Experimentally, Ta2N (hexagonal close-packed, P63/mmc) has a formation enthalpy of -64 kcal/mol (298 K).
Q: What does DFT (r2SCAN) give for Ta$_2$N (ditantalum nitride) (space group I4$_1$/amd) (without spin polarization)?
A: The formation energy is -0.94 eV/atom.